1. Zn3NbTi2 (P4/mmm, No. 123), (110) surface, d_slab = 4.0 Å: PBEsol density of states within about 0.2 eV of the Fermi level 1.729 states/eV per atom
2. Ru4WV5 (P4/mmm, No. 123): r²SCAN+SOC density of states within about 0.2 eV of the Fermi level 1.141 states/eV per atom
3. NiCoSi (Pnma, No. 62), (001) surface, d_slab = 7.0 Å: r2SCAN density of states within about 0.2 eV of the Fermi level 0.713 states/eV per atom
4. NiAgK2Br6 (R-3, No. 148): HSE06 density of states within about 0.2 eV of the Fermi level 0.123 states/eV per atom, spin polarisation near the Fermi level 100 %, largest spin moment on one atom 1.414 μB